rev-vdW-DF2//r2SCAN+rVV10 predicts that (1-ethyl-1,4-cyclohexadiene)(ethylbenzene)ruthenium adsorbed on a full inhibitor layer of butylphosphonic acid (bound by BuPO3H2 → PC4H10O3* + ½ H2; 5.7 per nm²), less one molecule per cell, on Ru(0001) (clean surface) (surface cell area 1.57 nm²) (remark: not checked against measurements; the reference layer relaxed to a lower form) has a molecular E$_{ads}$, negative for exothermic adsorption of -0.66 eV. optB88-vdW//r2SCAN+rVV10 predicts that tetrakis(dimethylamido)molybdenum adsorbed on a full inhibitor layer of aniline (bound by aniline → C6H6N* + ½ H2; 2.0 per nm²) on W(110) (clean surface) (surface cell area 1.48 nm²) (remark: not checked against measurements) has a molecular E$_{ads}$, negative for exothermic adsorption of -1.07 eV.